DFT results

Q: What does HSE06, as a correction to r²SCAN+U+rVV10 give for the (100) surface of Ni2TiO4 (nickel orthotitanate) (Fd-3m) (remark: about 1.1 eV less on a face of like energy)?
A: The HSE06-calculated ionization energy (IE) is 7.66 eV and the hybrid-functional (HSE06) electron affinity at the most stable facet is 3.73 eV.

Task: estimate the HSE06, as a correction to r²SCAN+rVV10 result for the (101) surface of BiScO4 (P2/c) (remark: about 1.5 eV less on a face of like energy).
Answer: HSE06-calculated ionization energy (IE) 8.07 eV and hybrid-functional (HSE06) electron affinity at the most stable facet 5.15 eV

Q: What does HSE06, as a correction to r²SCAN+rVV10 give for the YSnF7(001) surface (P21) (against: Si)?
A: The HSE06-calculated ionization energy (IE) is 12.12 eV and the HSE06 electron affinity is 4.62 eV.

Task: estimate the HSE06, as a correction to r²SCAN+rVV10 result for the (110) surface of Mg2SnSiP4 (I-4).
Answer: HSE06-calculated ionization energy (IE) 5.96 eV and HSE06 electron affinity 3.64 eV

Task: estimate the HSE06, as a correction to r²SCAN+rVV10 result for the Cs2MgGeS4(100) surface (P42/nnm).
Answer: HSE06-calculated ionization energy (IE) 4.73 eV and hybrid-functional (HSE06) electron affinity at the most stable facet 2.13 eV

Q: What does HSE06, as a correction to r²SCAN+rVV10 give for the ordered MoSe0.5S1.5(0001) surface (P3m1) (remark: from the mean of two unlike faces; about 0.4 eV less on a face of like energy)?
A: The HSE06-calculated ionization energy (IE) is 5.54 eV and the hybrid-functional (HSE06) electron affinity at the most stable facet is 4.40 eV.

Task: estimate the HSE06, as a correction to r²SCAN result for the CaSnF6(01-12) surface (R-3) (against: Si).
Answer: HSE06-calculated ionization energy (IE) 11.81 eV and HSE06 electron affinity 3.68 eV

Task: estimate the HSE06, as a correction to r²SCAN+rVV10 result for the MgSnO2(OH)2(001) surface (P21/c) (against: CdTe).
Answer: HSE06-calculated ionization energy (IE) 7.57 eV and HSE06 electron affinity 2.90 eV

Task: estimate the HSE06, as a correction to r²SCAN+rVV10 result for the (010) surface of Mg3CdSe4 (Pmn21) (atoms: as cut, against: water).
Answer: HSE06-calculated ionization energy (IE) 5.82 eV and HSE06 electron affinity 2.55 eV

Q: What does HSE06, as a correction to r²SCAN+rVV10 give for the TlYSe2(10-14) surface (R-3m)?
A: The HSE06-calculated ionization energy (IE) is 4.19 eV and the HSE06 electron affinity is 2.58 eV.

Q: What does HSE06, as a correction to r²SCAN+rVV10 give for the CsSe3S3(112) surface (P-1) (remark: about 0.4 eV less on a face of like energy)?
A: The HSE06-calculated ionization energy (IE) is 5.25 eV and the HSE06 electron affinity is 3.24 eV.

Q: What does HSE06, as a correction to r²SCAN+rVV10 give for the CuHfF7(001) surface (P21)?
A: The HSE06-calculated ionization energy (IE) is 12.31 eV and the hybrid-functional (HSE06) electron affinity at the most stable facet is 8.72 eV.

Q: What does HSE06, as a correction to r²SCAN+rVV10 give for the KBiTiO4(100) surface (P21/c) (against: CdTe)?
A: The HSE06-calculated ionization energy (IE) is 4.35 eV and the HSE06 electron affinity is 0.55 eV.

Task: estimate the HSE06, as a correction to r²SCAN+rVV10 result for the Li2SiTeSe2(100) surface (Cmc21) (atoms: as cut, against: water).
Answer: HSE06-calculated ionization energy (IE) 5.17 eV and HSE06 electron affinity 2.34 eV

Q: What does HSE06, as a correction to r²SCAN+rVV10 give for the MgCd2ZnGe4N8(010) surface (Pc)?
A: The HSE06-calculated ionization energy (IE) is 6.34 eV and the HSE06 electron affinity is 3.25 eV.

Task: estimate the HSE06, as a correction to r²SCAN+rVV10 result for the Zn3MoO6(001) surface (P-421m).
Answer: HSE06-calculated ionization energy (IE) 10.23 eV and hybrid-functional (HSE06) electron affinity at the most stable facet 6.99 eV

Q: What does HSE06, as a correction to r²SCAN+rVV10 give for the (100) surface of W3O8(SO4) (P1) (remark: from the mean of two unlike faces; the crystal distorts in a learned potential)?
A: The HSE06-calculated ionization energy (IE) is 10.52 eV and the hybrid-functional (HSE06) electron affinity at the most stable facet is 7.84 eV.

Q: What does HSE06, as a correction to r²SCAN+rVV10 give for the (0001) surface of Rb3Na(TeO3)2 (P-3) (against: Si)?
A: The HSE06-calculated ionization energy (IE) is 4.98 eV and the HSE06 electron affinity is 0.19 eV.

Task: estimate the HSE06, as a correction to r²SCAN+rVV10 result for the (001) surface of PbO (P4/n).
Answer: HSE06-calculated ionization energy (IE) 4.46 eV and hybrid-functional (HSE06) electron affinity at the most stable facet 2.40 eV

Q: What does HSE06, as a correction to r²SCAN+rVV10 give for the Ga(NH2)F2(001) surface (Pnma) (against: InP)?
A: The HSE06-calculated ionization energy (IE) is 9.37 eV and the HSE06 electron affinity is 2.78 eV.

Q: What does HSE06, as a correction to r²SCAN+rVV10 give for the GaClF2(100) surface (C2/m)?
A: The HSE06-calculated ionization energy (IE) is 9.13 eV and the hybrid-functional (HSE06) electron affinity at the most stable facet is 3.58 eV.

Task: estimate the HSE06, as a correction to r²SCAN result for the MgHfTa2O8(010) surface (C2/c) (against: SiC).
Answer: HSE06-calculated ionization energy (IE) 8.43 eV and HSE06 electron affinity 2.51 eV

Q: What does HSE06, as a correction to r²SCAN+rVV10 give for the (100) surface of Cs8Li4Ga3AlAs8 (C2)?
A: The HSE06-calculated ionization energy (IE) is 1.39 eV and the hybrid-functional (HSE06) electron affinity at the most stable facet is -0.03 eV.

Q: What does HSE06, as a correction to r²SCAN+rVV10 give for the (102) surface of AgCu3In4Te8 (P1)?
A: The HSE06-calculated ionization energy (IE) is 5.22 eV and the hybrid-functional (HSE06) electron affinity at the most stable facet is 4.22 eV.